Simulation summary

When a short-circuited W(110)/Hf₀.₅Zr₀.₅O₂(001)/W(110) capacitor with a polar Pca2_1 film (bcc W strained to fit an ordered-alloy film of 8 cation layers, sharp interfaces, single domain, P defined relative to cubic fluorite, top-electrode interface with 100% La substitution in the outermost cation layer and 1/2 O removed per substituent, poled away from the top electrode) is calculated with PBEsol on r2SCAN+rVV10 geometries (remark: not checked against measurements), the change in electron barrier height at the top interface relative to the stoichiometric interface is 0.69 eV.
We ran RPBE on r2SCAN+rVV10 geometries on a shorted capacitor of polar (Pca21) Hf0.5Zr0.5O2 (001) between Ta-ended TaN(111) electrodes (8 cation planes thick, ordered alloy, rock-salt TaN strained to fit the film, abrupt single-domain model, polarization counted from cubic fluorite, with 1 O removed for each outermost cation at its top interface, polarized away from the top interface) (remark: not checked against measurements; an electrode reconstructed in the reference capacitor) and found that its change in electron barrier height at the top interface relative to the stoichiometric interface is 0.46 eV.
When a short-circuited Ru(0001)/ZrO₂(111)/Ru(0001) capacitor with a polar Pca2_1 film (6 cation planes thick, hcp Ru strained to fit the film, abrupt single-domain model, polarization counted from cubic fluorite, with 1/2 O removed for each outermost cation at its top interface, polarized away from the top interface) is calculated with LDA on r2SCAN+rVV10 geometries (remark: not checked against measurements), the change in electron barrier height at the top interface relative to the stoichiometric interface is -0.19 eV.
We ran TASK on r2SCAN+rVV10 geometries on (0001)-oriented wurtzite Al₀.₆₇Sc₀.₃₃N between short-circuited titanium-terminated TiN(111) electrodes (8 cation planes thick, ordered alloy with zigzag chains of the rarer cation, rock-salt TiN strained to fit the film, single domain, with 1/3 F added for each outermost cation at its top interface, polarized toward the top interface) (remark: not checked against measurements; the electrode is strained by up to 5.6%) and found that its change in electron barrier height at the top interface relative to the stoichiometric interface is -0.51 eV.